Calculated properties

compound	symmetry	functional	spin splitting ΔEVB [meV]	valence-band spin-splitting constant [eV Å]	SOC-induced conduction-band spin splitting [meV]	spin-splitting coefficient α for conduction electrons [eV Å]
C9H6N6	P-1	r2SCAN + SOC	0.00	0.00	0.00	0.00